DFT results

We ran r2SCAN on Y2Rh3Ir2B4 (Fmmm) and found that its Bader partial charge averaged over Y sites is 1.79 e, its Bader partial charge averaged over Rh sites is -0.49 e, its Bader partial charge averaged over Ir sites is -1.00 e and its Bader partial charge averaged over B sites is -0.03 e.
When Sr3Pt3Al2 (Pnma) is calculated with r2SCAN, the Bader partial charge averaged over Sr sites is 1.35 e, the Bader partial charge averaged over Pt sites is -2.41 e and the Bader partial charge averaged over Al sites is 1.58 e.
When FeSnIrO6 (P-31c) is calculated with r2SCAN+U, the Bader partial charge averaged over Fe sites is 1.98 e, the Bader partial charge averaged over Sn sites is 2.55 e, the Bader partial charge averaged over Ir sites is 2.03 e and the Bader partial charge averaged over O sites is -1.10 e.
We ran r2SCAN on Sr3AgZn (P2_1/m) and found that its Bader partial charge averaged over Sr sites is 1.14 e, its Bader partial charge averaged over Ag sites is -2.20 e and its Bader partial charge averaged over Zn sites is -1.22 e.
We ran r2SCAN+rVV10 on NaP15 (P-1) and found that its Bader partial charge averaged over Na sites is 0.86 e and its Bader partial charge averaged over P sites is -0.06 e.
When FePd14Pt (Amm2) is calculated with r2SCAN, the Bader partial charge averaged over Fe sites is 0.91 e, the Bader partial charge averaged over Pd sites is -0.04 e and the Bader partial charge averaged over Pt sites is -0.37 e.
We ran r2SCAN+rVV10 on C4H5N3O5 (Cmc2_1) and found that its Bader partial charge averaged over C sites is 1.43 e, its Bader partial charge averaged over H sites is 0.60 e, its Bader partial charge averaged over O sites is -1.13 e and its Bader partial charge averaged over N sites is -1.03 e.
We ran r2SCAN on SrCu6Ga6 (Immm) and found that its Bader partial charge averaged over Sr sites is 1.26 e, its Bader partial charge averaged over Cu sites is -0.21 e and its Bader partial charge averaged over Ga sites is 0.00 e.
We ran r2SCAN on Cu8Au4Ge (Pmm2) and found that its Bader partial charge averaged over Cu sites is 0.20 e, its Bader partial charge averaged over Au sites is -0.43 e and its Bader partial charge averaged over Ge sites is 0.09 e.
We ran r2SCAN+rVV10 on Sn2Sb2Te5 (P-3m1) and found that its Bader partial charge averaged over Sn sites is 0.69 e, its Bader partial charge averaged over Sb sites is 0.59 e and its Bader partial charge averaged over Te sites is -0.51 e.
We ran r2SCAN on TlIr2F11 (Ibam) and found that its Bader partial charge averaged over Tl sites is 0.98 e, its Bader partial charge averaged over Ir sites is 2.51 e and its Bader partial charge averaged over F sites is -0.55 e.
When LiCuP3O9 (P-1) is calculated with r2SCAN+U, the Bader partial charge averaged over Li sites is 0.92 e, the Bader partial charge averaged over Cu sites is 1.39 e, the Bader partial charge averaged over P sites is 3.89 e and the Bader partial charge averaged over O sites is -1.55 e.
We ran r2SCAN+rVV10 on MgSeO3·6H2O (R3) and found that its Bader partial charge averaged over Mg sites is 1.78 e, its Bader partial charge averaged over H sites is 0.64 e, its Bader partial charge averaged over Se sites is 2.06 e and its Bader partial charge averaged over O sites is -1.28 e.
We ran r2SCAN+rVV10 on SrAgBi (Pnma) and found that its Bader partial charge averaged over Sr sites is 1.40 e, its Bader partial charge averaged over Ag sites is -0.37 e and its Bader partial charge averaged over Bi sites is -1.03 e.
When HgVCl3 (P-1) is calculated with r2SCAN+U+rVV10, the Bader partial charge averaged over Hg sites is 0.27 e, the Bader partial charge averaged over V sites is 1.68 e and the Bader partial charge averaged over Cl sites is -0.65 e.
When Ag2Au3Sb (Cmmm) is calculated with r2SCAN, the Bader partial charge averaged over Ag sites is 0.22 e, the Bader partial charge averaged over Au sites is -0.29 e and the Bader partial charge averaged over Sb sites is 0.42 e.
We ran r2SCAN on SrRhSn2 (Cmcm) and found that its Bader partial charge averaged over Sr sites is 1.36 e, its Bader partial charge averaged over Rh sites is -1.11 e and its Bader partial charge averaged over Sn sites is -0.13 e.
When Sr3Mn2AlO9 (P-3m1) is calculated with r2SCAN+U, the Bader partial charge averaged over Sr sites is 1.62 e, the Bader partial charge averaged over Mn sites is 2.03 e, the Bader partial charge averaged over Al sites is 2.60 e and the Bader partial charge averaged over O sites is -1.28 e.
We ran r2SCAN+U on Li2Cr(PO4)2 (Cc) and found that its Bader partial charge averaged over Li sites is 0.91 e, its Bader partial charge averaged over Cr sites is 2.18 e, its Bader partial charge averaged over P sites is 3.89 e and its Bader partial charge averaged over O sites is -1.47 e.
We ran r2SCAN on Nb2V3Cr (R-3m) and found that its Bader partial charge averaged over Nb sites is 0.50 e, its Bader partial charge averaged over V sites is -0.03 e and its Bader partial charge averaged over Cr sites is -0.91 e.
When Ba2Au2SnP (P-6m2) is calculated with r2SCAN, the Bader partial charge averaged over Ba sites is 1.36 e, the Bader partial charge averaged over Au sites is -0.81 e, the Bader partial charge averaged over Sn sites is -0.21 e and the Bader partial charge averaged over P sites is -0.89 e.
We ran r2SCAN on La3AuSiS7 (P63) and found that its Bader partial charge averaged over La sites is 1.95 e, its Bader partial charge averaged over Au sites is 0.00 e, its Bader partial charge averaged over Si sites is 2.70 e and its Bader partial charge averaged over S sites is -1.22 e.
We ran r2SCAN on Sr2NiPtAl4 (Amm2) and found that its Bader partial charge averaged over Sr sites is 1.33 e, its Bader partial charge averaged over Ni sites is -2.89 e, its Bader partial charge averaged over Pt sites is -3.73 e and its Bader partial charge averaged over Al sites is 0.99 e.
We ran r2SCAN on Hf2TiIr3 (Immm) and found that its Bader partial charge averaged over Hf sites is 1.77 e, its Bader partial charge averaged over Ti sites is 1.59 e and its Bader partial charge averaged over Ir sites is -1.71 e.